First-principles data

- CdZn4Se5 (R3m), Se on Cd's site: HSE06 transition level above valence band (+2/+1) 0.17 eV, transition level below conduction band (+2/+1) 1.73 eV, transition level above valence band (+1/0) 0.38 eV, transition level below conduction band (+1/0) 1.53 eV, transition level above valence band (0/-2) 1.63 eV, transition level below conduction band (0/-2) 0.27 eV